First-principles data

Calculations on the (001) surface of Zn7Ta33 (No. 11) with DFT-r2SCAN (remark: on (001), next to Zn) yield a dissociative adsorption barrier of gas-phase H2O (r2SCAN) of 0.53 eV, a r2SCAN H2O* dissociation barrier of 0.92 eV, a r2SCAN TS energy for H2O dissociation relative to the gas-phase molecule and clean surface of 0.53 eV and a dissociative chemisorption energy of H2O with fragments on neighbouring sites at the r²SCAN level of -0.80 eV.

With DFT-r2SCAN, we obtain for the (001) surface of Au2Re2TaTi2 (No. 139) (remark: on (001), next to Au) a dissociative adsorption barrier of gas-phase H2O (r2SCAN) of 0.96 eV, a r2SCAN H2O* dissociation barrier of 1.24 eV, a r2SCAN TS energy for H2O dissociation relative to the gas-phase molecule and clean surface of 0.96 eV and a dissociative chemisorption energy of H2O with fragments on neighbouring sites at the r²SCAN level of 0.34 eV.

With DFT-r2SCAN, we obtain for the (100) surface of Ti5ZrN4 (No. 12) (remark: on the Ti2N side of (100), with the saddle 0.71 eV below the gas) a dissociative adsorption barrier of gas-phase H2O (r2SCAN) of 0.00 eV.

With DFT-r2SCAN, we obtain for the (010) surface of GaCu2S3 (No. 9) (remark: on the CuGaS2 side of (010), with the saddle 0.16 eV below the gas) a dissociative adsorption barrier of gas-phase H2O (r2SCAN) of 0.00 eV.

Calculations on the (110) surface of AuWTa2 (No. 129) with DFT-r2SCAN (remark: on (110), with the saddle 0.55 eV below the gas) yield a dissociative adsorption barrier of gas-phase H2O (r2SCAN) of 0.00 eV.

With DFT-r2SCAN, we obtain for the (100) surface of W3TaSi8 (No. 123) (remark: on the TaWSi4 side of (100), with the saddle 0.30 eV below the gas) a dissociative adsorption barrier of gas-phase H2O (r2SCAN) of 0.00 eV.

With DFT-r2SCAN, we obtain for the (100) surface of CaY3Sb4S12 (Pm) (remark: on the first side of (100), O next to Y, H to S and Y) a dissociative adsorption barrier of gas-phase H2O (r2SCAN) of 0.06 eV, a r2SCAN H2O* dissociation barrier of 0.89 eV and a r2SCAN TS energy for H2O dissociation relative to the gas-phase molecule and clean surface of 0.06 eV.

Calculations on the (100) surface of Ti3AlC (Pm-3m) with DFT-r2SCAN (remark: on the TiAl side of (100), with the saddle 0.32 eV below the gas) yield a dissociative adsorption barrier of gas-phase H2O (r2SCAN) of 0.00 eV.

Calculations on the (0001) surface of Zr16N17 (No. 164) with DFT-r2SCAN (remark: on (0001), O next to Zr, H to N) yield a dissociative adsorption barrier of gas-phase H2O (r2SCAN) of 0.43 eV, a r2SCAN H2O* dissociation barrier of 0.77 eV and a r2SCAN TS energy for H2O dissociation relative to the gas-phase molecule and clean surface of 0.43 eV.

With DFT-r2SCAN, we obtain for the (115) surface of Pt3Si (P4/nmm) (remark: on (115), O next to Si, H to Pt) a dissociative adsorption barrier of gas-phase H2O (r2SCAN) of 0.08 eV, a r2SCAN H2O* dissociation barrier of 0.49 eV, a r2SCAN TS energy for H2O dissociation relative to the gas-phase molecule and clean surface of 0.08 eV and a dissociative chemisorption energy of H2O with fragments on neighbouring sites at the r²SCAN level of -0.82 eV.

With DFT-r2SCAN, we obtain for the (001) surface of Au2Ru2V3 (No. 139) (remark: on (001), next to Au) a dissociative adsorption barrier of gas-phase H2O (r2SCAN) of 1.35 eV, a r2SCAN H2O* dissociation barrier of 1.58 eV, a r2SCAN TS energy for H2O dissociation relative to the gas-phase molecule and clean surface of 1.35 eV and a dissociative chemisorption energy of H2O with fragments on neighbouring sites at the r²SCAN level of 0.89 eV.

Calculations on the (0001) surface of NiScB3 (No. 166) with DFT-r2SCAN (remark: on (0001), next to Ni) yield a dissociative adsorption barrier of gas-phase H2O (r2SCAN) of 0.94 eV, a r2SCAN H2O* dissociation barrier of 1.34 eV, a r2SCAN TS energy for H2O dissociation relative to the gas-phase molecule and clean surface of 0.94 eV and a dissociative chemisorption energy of H2O with fragments on neighbouring sites at the r²SCAN level of 0.27 eV.

Calculations on the (001) surface of Hf3Os2Au2 (I4/mmm) with DFT-r2SCAN (remark: on (001), O next to Hf, H to Au and Hf) yield a dissociative adsorption barrier of gas-phase H2O (r2SCAN) of 1.01 eV, a r2SCAN H2O* dissociation barrier of 1.23 eV, a r2SCAN TS energy for H2O dissociation relative to the gas-phase molecule and clean surface of 1.01 eV and a dissociative chemisorption energy of H2O with fragments on neighbouring sites at the r²SCAN level of -0.20 eV.

Calculations on the (001) surface of Ru2GeSi (No. 51) with DFT-r2SCAN (remark: on (001), next to Ru) yield a dissociative adsorption barrier of gas-phase H2O (r2SCAN) of 0.90 eV, a r2SCAN H2O* dissociation barrier of 1.16 eV and a r2SCAN TS energy for H2O dissociation relative to the gas-phase molecule and clean surface of 0.9 eV.

Calculations on the (11-20) surface of Sn2Ni2Li (No. 164) with DFT-r2SCAN (remark: on (11−20), O next to Li, H to Ni) yield a dissociative adsorption barrier of gas-phase H2O (r2SCAN) of 0.19 eV, a r2SCAN H2O* dissociation barrier of 0.92 eV and a r2SCAN TS energy for H2O dissociation relative to the gas-phase molecule and clean surface of 0.19 eV.

Calculations on the (001) surface of Au2NbTaTi2N2 (No. 11) with DFT-r2SCAN (remark: on (001), next to Au) yield a dissociative adsorption barrier of gas-phase H2O (r2SCAN) of 1.23 eV, a r2SCAN H2O* dissociation barrier of 1.53 eV, a r2SCAN TS energy for H2O dissociation relative to the gas-phase molecule and clean surface of 1.23 eV and a dissociative chemisorption energy of H2O with fragments on neighbouring sites at the r²SCAN level of 0.71 eV.

Calculations on the (001) surface of low-temperature Sn2Ni3 with DFT-r2SCAN (remark: on (001), nearest to Ni) yield a dissociative adsorption barrier of gas-phase H2O (r2SCAN) of 0.57 eV, a r2SCAN H2O* dissociation barrier of 0.80 eV and a r2SCAN TS energy for H2O dissociation relative to the gas-phase molecule and clean surface of 0.57 eV.

With DFT-r2SCAN, we obtain for the (117) surface of AlPt8Pd4Ni (No. 38) (remark: on the second side of (117), with the saddle 0.21 eV below the gas) a dissociative adsorption barrier of gas-phase H2O (r2SCAN) of 0.00 eV.

Calculations on the (001) surface of AuNb3 (No. 129) with DFT-r2SCAN (remark: on (001), next to Au) yield a dissociative adsorption barrier of gas-phase H2O (r2SCAN) of 0.97 eV, a r2SCAN H2O* dissociation barrier of 1.27 eV and a r2SCAN TS energy for H2O dissociation relative to the gas-phase molecule and clean surface of 0.97 eV.

Calculations on the (311) surface of AlPt8 (No. 12) with DFT-r2SCAN (remark: on (311), with the saddle 0.30 eV below the gas) yield a dissociative adsorption barrier of gas-phase H2O (r2SCAN) of 0.00 eV.

With DFT-r2SCAN, we obtain for the (310) surface of MoTa4C5 (No. 87) (remark: on (310), with the saddle 0.44 eV below the gas) a dissociative adsorption barrier of gas-phase H2O (r2SCAN) of 0.00 eV.

With DFT-r2SCAN, we obtain for the (21-2) surface of Cu7Pt4Li (No. 10) (remark: on (21−2), O next to Cu and Li, H to Pt) a dissociative adsorption barrier of gas-phase H2O (r2SCAN) of 0.02 eV, a r2SCAN H2O* dissociation barrier of 0.66 eV and a r2SCAN TS energy for H2O dissociation relative to the gas-phase molecule and clean surface of 0.02 eV.

Calculations on the (01-11) surface of Co2Ga3 (P-3m1) with DFT-r2SCAN (remark: on (01−11), O next to Ga, H to Co) yield a dissociative adsorption barrier of gas-phase H2O (r2SCAN) of 0.31 eV, a r2SCAN H2O* dissociation barrier of 0.71 eV and a r2SCAN TS energy for H2O dissociation relative to the gas-phase molecule and clean surface of 0.31 eV.

With DFT-r2SCAN, we obtain for the (010) surface of Hf11Au6N6 (Cmcm) (remark: on the Hf side of (010), with the saddle 0.91 eV below the gas) a dissociative adsorption barrier of gas-phase H2O (r2SCAN) of 0.00 eV.